Calculated properties

At the r2SCAN+SOC level, BaCa4Te5 (C2/m, no. 12) (remark: doubtful: it includes the strain energy of another functional's geometry) shows a heat of formation of -1.9 eV/atom.
At the r²SCAN level, the Mo6Ag (100) surface (Fmmm, no. 69) (film 7.8 angstroms in thickness) shows a work function Φ of 4.0 eV.
At the SG4 level, neutral Hf(Mg) in MgHfPtZn (F-43m, no. 216) (supercell size: 32 atoms) shows a DOS near EF (about ±0.4 eV) of 0.372 states/eV per atom.
According to SevenNet-0 (machine-learned potential), BaAuO2 (R-3m, no. 166) (remark: doubtful: it relaxed to a cell whose proportions differ from the given one's by over 8%) has a frequency of the lowest Γ-point optical mode (negative values denote imaginary frequencies) of 57.47 cm⁻¹.
According to GGA-PBEsol, Ba2HfOS3 (Immm, no. 71) has a direction-averaged hole mass mh (harmonic mean) of 0.599 m_0, a shear modulus (VRH average) of 38.18 GPa, an E_Hill of 98.06 GPa, a Poisson's ratio (Voigt–Reuss–Hill average) of 0.284 and a speed of sound (longitudinal, polycrystalline) of 4.708 km s⁻¹.
According to r2SCAN+rVV10, HfZr2PtAuNiAl3 (Imm2) has an average volume per atom of 17 Å3/atom.
According to HSE06, a (101) slab of TaRu3Ge2 (~11 Å thick, indexed on the ordered crystal's axes) has a calculated energy band gap of 0.0 eV.
According to WC, a neutral O vacancy (3-fold site) in LaYO3 (P3m1) (30-atom cell, from the pure elements) (remark: doubtful: it includes the strain energy of another functional's geometry) has a ΔEf of 6.6 eV.
According to GGA-PBEsol, Sc2AsS (R-3m) has a C13 of 68.29 GPa, a C33 of 159.5 GPa, a C44 of 83.47 GPa, a Poisson's ratio (Voigt–Reuss–Hill average) of 0.234, a speed of sound (longitudinal, polycrystalline) of 6.442 km s⁻¹ and a polycrystalline transverse sound velocity of 3.796 km s⁻¹.
According to r2SCANh, MgVSiO5 (Cc, no. 9) (remark: doubtful) has a calculated largest spacing between adjacent energy levels near the Fermi level of 2.174 eV.
According to LDA, Ta2PdSe6 (C2/m, no. 12) has a DOS near EF (about ±0.4 eV) of 0.190 states/eV per atom.
According to HSE06, neutral Pb(Se) in PbSn2S2Se (P21, no. 4) (24-atom supercell, elemental reference states) (remark: doubtful: it includes the strain energy of another functional's geometry) has a ΔEf of 2.8 eV.
At the BLYP level, CaAg2SiSe4 (I222, no. 23) shows a direction-averaged hole mass mh (harmonic mean) of 0.340 m_0.
According to GGA-PBEsol, RhPtPd4 (C2/m, no. 12) has a K0 of 229 GPa.
At the r2SCANh level, Se(O) (next to 5 Li and 1 U) in Li4UO5 (I4/m, no. 87) (1 out of 20) shows a calculated largest spacing between adjacent energy levels near the Fermi level of 2.544 eV and a calculated ε(lowest unoccupied) − ε(highest occupied) of 2.544 eV.
At the LDA level, neutral V(Au) in Y2AuCuSi2 (P-6m2, no. 187) (24-atom supercell, elemental reference states) (remark: doubtful: it includes the strain energy of another functional's geometry) shows a ΔEf of 2.3 eV.
According to HSE06, Sb substituting for Se in Zn3Se2Te (Imm2) (1 in 10) has a calculated largest spacing between adjacent energy levels near the Fermi level of 1.818 eV and a calculated ε(lowest unoccupied) − ε(highest occupied) of 0.000 eV.
According to HSE06, neutral C(i) in Co8Ni (I4/mmm, no. 139) (supercell size: 27 atoms) (remark: doubtful: the cells may be in different spin or electronic states, so their differences needn't come from the stated change) has a DOS near EF (about ±0.4 eV) of 0.293 states/eV per atom, a spin polarisation near the Fermi level of -35.84 %, a net spin magnetic moment per cell of 46.88 μB and a maximum local spin moment of 2.128 μB.
At the PET-OMAD-S (machine-learned potential) level, YSc2Hf3CN5 (Cm, no. 8) shows a K0 of 220 GPa.
According to GGA-PBEsol, the YZnNiGe2 (100) surface (I-4m2, no. 119) (film 8.0 angstroms in thickness) has an E_surf of 1.5 J/m^2.
According to BEEF-vdW, the (100) surface of rubidium copper trichloride (RbCuCl3) (I4/mcm, no. 140) (film 14.1 angstroms in thickness) (remark: doubtful: the k-mesh, or the interpolation on it, may be too coarse) has a DOS near EF (about ±0.2 eV) of 0.132 states/eV per atom.
According to MACE-MPA-0 (machine-learned potential), CaMg4Pd2 (P42/mnm) has a shear modulus (VRH average) of 20.23 GPa, an E_Hill of 53.70 GPa, a C11 of 68.44 GPa, a C12 of 41.03 GPa, a C13 of 43.21 GPa and a C33 of 76.16 GPa.
According to GGA-PBEsol, BaZnAlSi2 (I-4m2) has a DOS near EF (about ±0.2 eV) of 0.422 states/eV per atom, a shear modulus (VRH average) of 30.37 GPa, an E_Hill of 79.17 GPa, a C11 of 99.37 GPa, a C12 of 39.14 GPa and a C13 of 61.62 GPa.
According to rVV10, ZrSnS2Te2 (Pm, no. 6) has a frequency of the lowest Γ-point optical mode (negative values denote imaginary frequencies) of 58.89 cm⁻¹.
According to GGA-PBEsol, Hf(Sc) in ScRhCu4 (F-43m, no. 216) (1 out of 4) has a substitutional energy of 0.0 eV.
According to HSE12s, the Rh3Ga (111) surface (Pm-3m, no. 221) (film 13.1 angstroms in thickness) (remark: doubtful: it includes the strain energy of another functional's geometry) has an E_surf of 1.7 J/m^2.
According to GGA-PBEsol, InGaAl3Sb5 (Imm2, no. 44) has a heat of formation of -0.1 eV/atom.
At the GGA-PBEsol level, Co(Fe) in Heusler MnFe2Si (1 out of 16) shows a unit-cell parameter a of 5.522 Å, an average distance from the impurity site to the 8 nearest atoms of 2.388 Å and a volumetric strain based on volume per atom of 0.108 %.
At the HSE06 level, Re(Ge) in Ge2As2Te5 (P-3m1, no. 164) (doped with 25% rhenium) (remark: doubtful: the moment doesn't fit the electron count, so bands are partly filled on this k-mesh) shows a calculated ε(lowest unoccupied) − ε(highest occupied) of 0.000 eV, a net spin magnetic moment per cell of 1.888 μB and a maximum local spin moment of 1.878 μB.
According to r2SCAN+rVV10, the Ni3AgSn3 (010) surface (Cm, no. 8) (film 6.1 angstroms in thickness) has a DOS near EF (about ±0.2 eV) of 0.533 states/eV per atom.
At the MACE-MPA-0 (machine-learned potential) level, inverse Heusler Fe2CoGe shows a K0 of 206 GPa.
At the HSE06 level, the (101) surface of BaBe2N2 (I4/mcm) (9.3 Å film) shows a calculated minimum vertical band gap of 2.654 eV.